Compound & Symmetry & Theory & Remark & Bulk over shear modulus & Longitudinal sound speed [km/s] & Transverse sound speed [km/s] & Mean sound speed [km/s] & Debye temperature [K] & Minimum lattice thermal conductivity [W/(m K)] \\
\hline
ZrNiAl2 & Cmcm & r2SCAN meta-GGA & metallic, and in good metals electrons carry most of the heat & 1.69 & 6.77 & 3.90 & 4.33 & 515 & 1.3 \\
BaAl$_{2}$GeS$_{6}$ & P1 & r2SCAN meta-GGA & - & 1.91 & 4.35 & 2.41 & 2.69 & 279 & 0.62 \\
SnSiP$_{3}$ & Pnma & r2SCAN meta-GGA & metallic, and in good metals electrons carry most of the heat & 1.64 & 5.51 & 3.20 & 3.55 & 381 & 0.86 \\
TaNi$_{5}$Zn$_{2}$ & I4/mmm & r2SCAN meta-GGA & metallic, and in good metals electrons carry most of the heat & 2.13 & 5.53 & 2.97 & 3.31 & 433 & 1.2 \\